[RPBE//rev-vdW-DF2] MoO2Cl2* + SiI3* → MoO2Cl* + SiClI3* over the Si-terminated (10-11) surface of the hexagonal polymorph of MoSi2 (remark: this method puts whole depositions too far uphill; the surface itself rearranges; an adsorbate has partly split): reaction energy with each species adsorbed separately = 0.17 eV
[rev-vdW-DF2] *Pt(CH2CHCH2) → *Pt + *CH2CHCH2 on Pt(111) (remark: this method puts whole depositions too far uphill): reaction energy with each species adsorbed separately = 0.34 eV
[optB88-vdW//rev-vdW-DF2] the reaction NiCl2* + BH2* → NiCl* + BH2Cl* on Ni(111) (remark: this method puts whole depositions too far uphill): reaction energy with each species adsorbed separately = 0.49 eV
[rev-vdW-DF2] the reaction CH3OH* → CH3* + OH* on Ir(111) precovered with 9.7 O per nm², 1.03 nm² cell (remark: not checked against measurements; the layer rearranges into a higher form than its reference, and a lower one may exist; the search may have missed a lower arrangement of the layer): reaction energy with each species adsorbed separately = 0.69 eV
[RPBE//rev-vdW-DF2] CO2* → CO* + O* on the Al-terminated NiAl(100) surface (remark: not checked against measurements): reaction energy with each species adsorbed separately = -0.57 eV
[rev-vdW-DF2] the reaction CH3CNC(CH)CH2* → CH2C(CH)N* + CH3C* on Al/Cu-terminated θ-CuAl2(101) (remark: not checked against measurements): reaction energy with each species adsorbed separately = -0.60 eV
[ωB97M-V//r2SCAN+rVV10] hydroxylated monoclinic-phase HfO2 (-111), OH site density 2.3 per nm² terminal plus 2.3 per nm² bridging, reaction O-H* + O-Sn(NMe2)3* → (O)2Sn(NMe2)2* + HNMe2 (later ligand exchange; following O-H* + Sn(NMe2)4 → O-Sn(NMe2)3* + HNMe2; the grafted Sn is bonded to two O of the surface), 1.31 nm² surface cell (remark: not checked against measurements): reaction energy to the separated products at the best site found = 1.73 eV, E_rxn, adsorbed final state, no desorption = 0.90 eV
[optB88-vdW//rev-vdW-DF2] the reaction Hf(HN(CH3)2)(N(CH3)2)3(NH)* → Hf(N(CH3)2)3(NH)* + HN(CH3)2* on Hf/N-terminated HfN(100) (remark: this method puts whole depositions too far uphill): reaction energy with each species adsorbed separately = -0.45 eV
[r2SCAN+rVV10//rev-vdW-DF2] decomposition of chemisorbed or physisorbed AlF2 to surface-bound AlF and F on Al/Ru-terminated RuAl(110) (remark: this method puts whole depositions too far uphill; the slab's lower magnetic state isn't used): reaction energy with each species adsorbed separately = 0.44 eV
[rev-vdW-DF2] H2* → 2 H* on hfac-precovered Ru(0001) (1.9 hfac nm⁻²), 1.59 nm² cell, hfac: hexafluoroacetylacetonate (remark: not checked against measurements): reaction energy with each species adsorbed separately = -0.82 eV
[rev-vdW-DF2] reaction Si3H8* → SiH3SiH2SiH2* + H* on Si-terminated MnP-type RhSi(011) (axes b < a < c) precovered with 4.4 PF3 per nm², surface cell area 1.58 nm² (remark: not checked against measurements; it may split as it lands): reaction energy with each species adsorbed separately = -0.45 eV
[r2SCAN+rVV10] AlSb (110) surface, otherwise clean, reaction Cl* + H* → HCl(g) (recombinative desorption) at two bonded surface atoms (Al-Cl and Sb-H), 1.61 nm² surface cell (remark: not checked against measurements): ΔE to the non-interacting products (reaction energy) = 1.67 eV, E_rxn, adsorbed final state, no desorption = 1.30 eV, desorption energy E_des (gaseous product) = 0.37 eV
[optB88-vdW//rev-vdW-DF2] CHCHCCHCH* → CHCHCCHC* + H* on Rh(100) (remark: not checked against measurements): reaction energy with each species adsorbed separately = 0.46 eV
[RPBE//rev-vdW-DF2] reaction CO* → C* + O* on Al/Cu-terminated η2-CuAl(001) (axes b < c < a) (remark: not checked against measurements): reaction energy with each species adsorbed separately = -0.56 eV
[RPBE//rev-vdW-DF2] SiH3Cl(ads) → SiH2Cl(ads) + H(ads) on tetragonal WSi2(112) (Si termination, Si precoverage 9.6 nm⁻²), surface cell area 1.24 nm² (remark: not checked against measurements; the surface itself rearranges): reaction energy with each species adsorbed separately = -0.90 eV
[RPBE//r2SCAN+rVV10] (001)-oriented silicon with an otherwise bare 2×1 surface and rebonded SB step edges, reaction Br* + H* → HBr(g) (recombinative desorption) at the two atoms of the upper terrace's last dimer (Ge-Br and Ge-H), 4.73 nm² surface cell (remark: not checked against measurements; a structure isn't fully relaxed; the steps were kept buckled, though a level form with spins is lower in some methods): ΔE to the non-interacting products (reaction energy) = 1.48 eV
[HSE06-D3(BJ)//r2SCAN+rVV10 with a ωB97M-V cluster correction] H-terminated Si(110) (one H per surface Si atom), etch step (*Si)(*SiH)2Si• + SF4(g) → (*Si)(*SiH)2SiF + SF3(g) (the dangling bond taking F from SF4), 1.25 nm² surface cell (remark: not checked against measurements; a structure isn't fully relaxed): reaction energy ΔE_r (free reactants → free products) = -1.71 eV
[rev-vdW-DF2] reaction Ni(acac)* → Ni* + acac* on Al-terminated Ni2Al3(10-11), acac: acetylacetonate (remark: this method puts whole depositions too far uphill): reaction energy with each species adsorbed separately = -0.03 eV
[rev-vdW-DF2] SiH3CH3* → CH3* + SiH3* step on a mixed Ni/Si-terminated NiSi(111) slab carrying 8.6 co-adsorbed CO per nm², surface cell area 1.16 nm² (remark: not checked against measurements; the surface itself rearranges; the layer rearranges into a higher form than its reference, and a lower one may exist): reaction energy with each species adsorbed separately = -0.44 eV
[rev-vdW-DF2] surface reaction SiH2Cl2* → SiHCl2* + H* on silicon-terminated CoSi2(111) precovered with 1.8 PF3/nm², surface cell area 1.12 nm² (remark: not checked against measurements): reaction energy with each species adsorbed separately = -0.86 eV
[rev-vdW-DF2 on r2SCAN+rVV10 geometries] TiSi2O6 (amorphous), reaction Si-O + H2O → Si-OH + H-O of one molecule with one Si-O bond, averaged over 3 representative bonds (remark: the same calculation in r2SCAN+rVV10 missed its lab check on reaction energies; a learned potential made the glass; the search is unsure in glasses with a metal; at some sites the attacked bond doesn't fully break): E(product) − E(empty glass) − E(free molecule) = 0.12 eV
[RPBE//rev-vdW-DF2] elementary step cyclo[CH(SiI2)CHCHCHCH]_ads → cyclo[CH(SiI)CHCHCHCH]_ads + I_ads at the Si-terminated Mo5Si3(110) surface (remark: not checked against measurements; a bond is so stretched that an adsorbate may be little more than its pieces): reaction energy with each species adsorbed separately = -0.40 eV
[rev-vdW-DF2] elementary step Ti(cyclo[CCHCHCHCH])* → Ti* + cyclo[CCHCHCHCH]* over TiN(100) with mixed N/Ti termination (remark: this method puts whole depositions too far uphill): reaction energy with each species adsorbed separately = 2.36 eV
[HSE06-D3(BJ)//r2SCAN+rVV10] β-ZrF4(100) with one ZrF4 adunit, ligand transfer F* + AlCl(CH3)2 → CH3* + AlFCl(CH3), which hands CH3 to the added Zr atom (originally bonded to 6 F), 1.54 nm² surface cell (remark: not checked against measurements; a surface atom is also pulled from its site; the product has a lower form): reaction energy ΔE = E(separated products) − E(separated reactants) = 1.15 eV, desorption energy of the product molecule = 2.56 eV